formula, space group, case, functional, lowest optical phonon at the zone centre (negative if imaginary) [cm⁻¹]
MoPt3, "Pmmn, No. 59", "+1.6% biaxial strain in the (100) plane, other dimensions held", PET-OMat-S (machine-learned potential), 63.81
Zr2AgAl, "P4/mmm, No. 123", +1.5% uniaxial strain along [110], PBEsol, 112.0
CaPd2AsP3, Imm2, -, BEEF-vdW, 35.96
CdAs2, I4122, -4.5% biaxial strain in the (110) plane, PBEsol, 35.42